Simulation summary

Within PBEsol on HSE06 geometries, Fe on Ga's site next to Ge on Ga's site in beta-Ga2O3 (space group C2/m) (charge +1, spin 5/2, on the Ga site with 4 O at a mean 1.84 Å and the Ga site with 6 O at a mean 2.00 Å, about C1 symmetry) is found to have a total spin-up minus spin-down population of the Fe atoms of 4.05 electrons, a total spin-up minus spin-down population of the Ga atoms of 0.06 electrons, a total spin-up minus spin-down population of the Ge atoms of 0.00 electrons and a total spin-up minus spin-down population of the O atoms of 0.88 electrons. The (V_C–Sc_Si) defect complex in 4H-silicon carbide (space group P6_3mc) (C_h–Si_k site pair, total magnetization 0 μ_B (q = -1) and 1 μ_B (q = -2)) was studied in DD-r2SCAN (remark: the spin is unsure), where its mass-weighted atomic displacement between the relaxed -1 and -2 charge states equals 1.31 amu^½ Å and its largest atomic displacement between the -1 and -2 charge states equals 0.11 Å. Within r2SCAN + one-dimensional multiphonon theory with HSE06 coupling, Mg on Hf's site in HfO2 (space group Pca21) (net spin 1 μB at charge +1 and 0 μB at charge 0, in a metastable form at charge 0) (remark: the same atoms are lower as another defect; from an extrapolated curve; such values missed their lab check badly, and real capture can be far faster) is found to have a direct MPE hole capture cross section at 300 K (initial charge 0) of 2.9e-16 cm². hydrogen interstitial (H_i) in a-In-Hf-Zn-O with In:Hf:Zn = 3:1:2 (-1 charge, hydroxyl H on an O linked to Zn at 2.03, 2.19 Å and In at 2.31 Å, next O at 2.35 Å from H) was studied in r²SCAN (remark: a learned potential made the glass; this method's wavenumbers just missed their lab check), where its harmonic O-H stretching frequency equals 3736 cm-1, its O–H bond distance equals 0.964 Å and its Bader atomic charge of H equals 0.52 e.